First-principles data

rhombohedral Bi2Sn2Ba in R-3m / r2SCAN+rVV10 / volume-specific absorption cross-section σ_abs/V of a small sphere in H₂O (400–700 nm) 7.8 μm²/μm³ / volume-specific absorption cross-section σ_abs/V of a small sphere in H₂O (700–1350 nm) 2.5 μm²/μm³
tetragonal Pb3Mg5K2 in I4/mmm / DFT (r2SCAN) / volume-specific absorption cross-section σ_abs/V of a small sphere in H₂O (400–700 nm) 9.6 μm²/μm³ / volume-specific absorption cross-section σ_abs/V of a small sphere in H₂O (700–1350 nm) 2.5 μm²/μm³
monoclinic Ru2Mg3Y2 in C2/m / DFT (r2SCAN) / volume-specific absorption cross-section σ_abs/V of a small sphere in H₂O (400–700 nm) 16 μm²/μm³ / volume-specific absorption cross-section σ_abs/V of a small sphere in H₂O (700–1350 nm) 4.8 μm²/μm³
NbMo3 in P4/mmm / DFT (r2SCAN) / volume-specific absorption cross-section σ_abs/V of a small sphere in H₂O (400–700 nm) 10 μm²/μm³ / volume-specific absorption cross-section σ_abs/V of a small sphere in H₂O (700–1350 nm) 3.8 μm²/μm³
orthorhombic Sn2MgSr in Pnma / DFT (r2SCAN) / volume-specific absorption cross-section σ_abs/V of a small sphere in H₂O (400–700 nm) 11 μm²/μm³ / volume-specific absorption cross-section σ_abs/V of a small sphere in H₂O (700–1350 nm) 3.3 μm²/μm³
orthorhombic Pd2LaP in Cmcm / DFT (r2SCAN) / volume-specific absorption cross-section σ_abs/V of a small sphere in H₂O (400–700 nm) 16 μm²/μm³ / volume-specific absorption cross-section σ_abs/V of a small sphere in H₂O (700–1350 nm) 9.4 μm²/μm³
Mg9Cu2Al3Si7 in P-6 / DFT (r2SCAN) / volume-specific absorption cross-section σ_abs/V of a small sphere in H₂O (400–700 nm) 7.0 μm²/μm³ / volume-specific absorption cross-section σ_abs/V of a small sphere in H₂O (700–1350 nm) 3.9 μm²/μm³
monoclinic Ti6C3ON2 in C2/m / DFT (r2SCAN) / volume-specific absorption cross-section σ_abs/V of a small sphere in H₂O (400–700 nm) 19 μm²/μm³ / volume-specific absorption cross-section σ_abs/V of a small sphere in H₂O (700–1350 nm) 9.6 μm²/μm³
Cu3Zn2 in R-3m / DFT (r2SCAN) / volume-specific absorption cross-section σ_abs/V of a small sphere in H₂O (400–700 nm) 20 μm²/μm³ / volume-specific absorption cross-section σ_abs/V of a small sphere in H₂O (700–1350 nm) 1.6 μm²/μm³
trigonal GaPd3Sc2 in P-3m1 / DFT (r2SCAN) / volume-specific absorption cross-section σ_abs/V of a small sphere in H₂O (400–700 nm) 25 μm²/μm³ / volume-specific absorption cross-section σ_abs/V of a small sphere in H₂O (700–1350 nm) 5.8 μm²/μm³
BaMgPd in Cmcm / r2SCAN+rVV10 / volume-specific absorption cross-section σ_abs/V of a small sphere in H₂O (400–700 nm) 31 μm²/μm³ / volume-specific absorption cross-section σ_abs/V of a small sphere in H₂O (700–1350 nm) 7.1 μm²/μm³
rhombohedral Zn2Mg15La2 in R-3m / DFT (r2SCAN) / volume-specific absorption cross-section σ_abs/V of a small sphere in H₂O (400–700 nm) 12 μm²/μm³ / volume-specific absorption cross-section σ_abs/V of a small sphere in H₂O (700–1350 nm) 2.9 μm²/μm³
hexagonal InNi2Sc in P63/mmc / DFT (r2SCAN) / volume-specific absorption cross-section σ_abs/V of a small sphere in H₂O (400–700 nm) 15 μm²/μm³ / volume-specific absorption cross-section σ_abs/V of a small sphere in H₂O (700–1350 nm) 6.6 μm²/μm³
Ba2Sr2Zn3Si5 in P-6m2 / DFT (r2SCAN) / volume-specific absorption cross-section σ_abs/V of a small sphere in H₂O (400–700 nm) 16 μm²/μm³ / volume-specific absorption cross-section σ_abs/V of a small sphere in H₂O (700–1350 nm) 6.1 μm²/μm³
rhombohedral Al3Ca in R-3m / DFT (r2SCAN) / volume-specific absorption cross-section σ_abs/V of a small sphere in H₂O (400–700 nm) 12 μm²/μm³ / volume-specific absorption cross-section σ_abs/V of a small sphere in H₂O (700–1350 nm) 3.4 μm²/μm³
cubic AlAu2Mg in Fm-3m / DFT (r2SCAN) / volume-specific absorption cross-section σ_abs/V of a small sphere in H₂O (400–700 nm) 7.9 μm²/μm³ / volume-specific absorption cross-section σ_abs/V of a small sphere in H₂O (700–1350 nm) 3.1 μm²/μm³
orthorhombic AuMg2Ca in Cmcm / DFT (r2SCAN) / volume-specific absorption cross-section σ_abs/V of a small sphere in H₂O (400–700 nm) 21 μm²/μm³ / volume-specific absorption cross-section σ_abs/V of a small sphere in H₂O (700–1350 nm) 4.3 μm²/μm³
PrPtSb in P63mc / DFT (r2SCAN) / volume-specific absorption cross-section σ_abs/V of a small sphere in H₂O (400–700 nm) 16 μm²/μm³ / volume-specific absorption cross-section σ_abs/V of a small sphere in H₂O (700–1350 nm) 3.8 μm²/μm³
orthorhombic Ga5AuCa2 in Cmcm / DFT (r2SCAN) / volume-specific absorption cross-section σ_abs/V of a small sphere in H₂O (400–700 nm) 12 μm²/μm³ / volume-specific absorption cross-section σ_abs/V of a small sphere in H₂O (700–1350 nm) 4.0 μm²/μm³
cubic AlMg6O8 in Fm-3m / DFT (r2SCAN) / volume-specific absorption cross-section σ_abs/V of a small sphere in H₂O (400–700 nm) 3.1 μm²/μm³ / volume-specific absorption cross-section σ_abs/V of a small sphere in H₂O (700–1350 nm) 26 μm²/μm³
orthorhombic Zn2AuMg8 in Immm / DFT (r2SCAN) / volume-specific absorption cross-section σ_abs/V of a small sphere in H₂O (400–700 nm) 8.1 μm²/μm³ / volume-specific absorption cross-section σ_abs/V of a small sphere in H₂O (700–1350 nm) 3.6 μm²/μm³
ZrZnIn in C2/m / DFT (r2SCAN) / volume-specific absorption cross-section σ_abs/V of a small sphere in H₂O (400–700 nm) 15 μm²/μm³ / volume-specific absorption cross-section σ_abs/V of a small sphere in H₂O (700–1350 nm) 6.3 μm²/μm³
orthorhombic Au2PdHf in Pmmn / DFT (r2SCAN) / volume-specific absorption cross-section σ_abs/V of a small sphere in H₂O (400–700 nm) 13 μm²/μm³ / volume-specific absorption cross-section σ_abs/V of a small sphere in H₂O (700–1350 nm) 7.0 μm²/μm³
Zr8NS2 in C2/m / DFT (r2SCAN) / volume-specific absorption cross-section σ_abs/V of a small sphere in H₂O (400–700 nm) 14 μm²/μm³ / volume-specific absorption cross-section σ_abs/V of a small sphere in H₂O (700–1350 nm) 5.0 μm²/μm³